Simulation summary

| Crystal | System | Theory | Remark | Equilibrium trap charge state with the Fermi level at Ev of Al0.25Ga0.75N [e] | Stable charge state for the Fermi level at the Al0.25Ga0.75N conduction band minimum [e] |
|---|---|---|---|---|---|
| O vacancy near the SiO2/Al0.25Ga0.75N interface, polar faces of Al0.25Ga0.75N | 1.4 Å into the amorphous SiO2 from interface 1, the metal face, (0001), of Al0.25Ga0.75N against SiO2, at a site bonded to 1 Ga + 2 Si | r2SCAN meta-GGA | one site in one model; shallow levels aren't counted; includes a wider rearrangement of the stack; the carrier is trapped on other atoms nearby | 2 | -2 |